Computed values

* monoclinic (P21/c) Hf0.75Zr0.25O2 with Si on 6.25% of the cation sites, stress-free, one quasi-random Hf23Zr7Si2O64 cell: r2SCAN+rVV10 direction-averaged clamped-strain static permittivity 17.5, smallest principal value of ε_r^S (static) 15.0, intermediate principal component of the static permittivity tensor (clamped) 17.7, highest principal static k value at fixed strain 19.8